First-principles data

| formula | space group | case | method | remark | result |
|---|---|---|---|---|---|
| α-cristobalite SiO2(101) surface with 4.9 single silanol groups per nm² | - | gain peak (mostly the O-H stretch of OH bonded to Si) in the infrared difference spectrum (after less before, reacting groups only, field normal to the surface, 20 cm-1 line width) of the step Ga-O-H* + HfCl4 → Ga-O-HfCl3* + HCl (earlier: GaMe3 binds at O-H and loses Me as CH4, then H2O replaces the grafted group's Me with OH, releasing CH4 (twice)), supercell cross-section 1.6 nm² | r2SCAN+rVV10 | such values missed their lab check in r2SCAN+rVV10; the product may have lower forms | harm. freq. 3819 cm^-1 |
| monoclinic HfO2 | P21/c | Si on Hf's site next to Ti on Hf's site, charge -1, C1 symmetry, local vibrational mode: the highest of 3, mainly a stretch of O-Si | HSE06 at r2SCAN's lattice | its lab check passed, but had no case like this | harm. freq. 915 cm^-1 |
| amorphous Si3N4 with 4.3 NH2 and 4.3 NH per nm² | - | band of the wag of NH2 bonded to Si (mixed with the rock of CH3 bonded to Si; the lower in wavenumber of 2 such; one mode per cell) at the reacting site after the step N-H* + SiMe3(NMe2) → N-SiMe3* + HNMe2, 1.2 nm² cell | r2SCAN+rVV10 | such values missed their lab check in r2SCAN+rVV10; one small patch, and a learned potential made the glass; the product may have lower forms; less sure, as it couples to atoms that were held | harm. freq. 660 cm^-1 |
| otherwise H-terminated Si(001)-2×1 | - | band of the antisymmetric deformation of SiH3 bonded to Si (2 modes per cell) at the reacting site after the step Si2H6(g) → SiH3* + SiH3* (at the two atoms of one dimer (bare Si and bare C)), supercell cross-section 2.4 nm² | r2SCAN+rVV10 | the product may have lower forms | intensity-weighted band centre (harmonic) 934 cm^-1; harmonic frequency ω of the deuterated analog (D for H) 669 cm^-1 |
| uncovered (110) face of molybdenum | - | band of the antisymmetric Mo-C stretch of C bonded to three Mo, O and W (the 2nd highest in wavenumber of 3 such; one mode per cell) at the reacting site after the step W(CO)6 → W(CO)5* + CO*, supercell cross-section 1.1 nm² | r2SCAN+rVV10 | such values missed their lab check in r2SCAN+rVV10; the product may have lower forms | harm. freq. 383 cm^-1 |
| Ge(100)-(2×1) with 0.5 ML OH and 0.5 ML H (one of each on every dimer, OH all on one side of the row) | - | band of the Ge-O stretch of O bonded to Ge and Mo (mixed with the Mo-O stretch of O bonded to Ge and Mo; one mode per cell) at the reacting site after the step O-H* + MoO2Cl2 → O-MoO2Cl* + HCl, supercell cross-section 1.3 nm² | rev-vdW-DF2 | the product may have lower forms | harm. freq. 439 cm^-1 |
| OH-terminated amorphous InGaZnO4 (6.9 OH nm⁻²) | - | band of the C-C stretch of CH3 bonded to C (one mode per cell) at the reacting site after the step O-H* + ZnEt2 → O-ZnEt* + C2H6, supercell cross-section 1.2 nm² | DFT (PBEsol) | such values missed their lab check in r2SCAN+rVV10; one small patch, and a learned potential made the glass; the product may have lower forms | harm. freq. 1015 cm^-1 |
| 4H-SiC | - | C_Si–F_C center, 4H polytype, charge +2, Cs symmetry, local vibrational mode: the 3rd highest of 3, mostly of atoms other than the defect's C and F, in a phonon gap | RPBE at r2SCAN's lattice | its lab check passed, but had no case like this | harm. freq. 683 cm^-1 |